Computed values

[r2SCAN] amorphous InGaZnO4 of low density (4.75 g/cm³), Zn atom (bonded to 3 O; 3.68 Å from the defect) at an O vacancy holding two H (charge 0; as two H on metals; the missing O was bonded to 2 In, 1 Ga and 1 Zn; nearest metals Zn at 2.0 Å, Ga at 2.4 Å, In at 2.5 Å, In at 2.5 Å and Ga at 3.3 Å) (remark: not checked against measurements; a learned potential made the glass; with the core hole its sign may differ): initial-state Zn 1s binding-energy shift (relative to its element's mean in the defect-free film) = 0.77 eV, initial-state Zn 1s binding-energy shift (relative to the same atom without the defect) = 0.20 eV